Simulation summary

* monoclinic NaLiGe2Br6 [C2/c]: r²SCAN+rVV10 shifted to the HSE06 gap absorption threshold for vertical transitions at α = 1 μm⁻¹ 3.99 eV, calculated absorption onset energy minus bandgap 0.06 eV, absorption threshold for vertical transitions at α = 10 μm⁻¹ 4.29 eV, optical absorption coefficient for vertical transitions at a wavelength of 589 nm 0.00 per μm, ideal solar cell efficiency for a 0.5 μm thick absorber with direct absorption only 0.0 %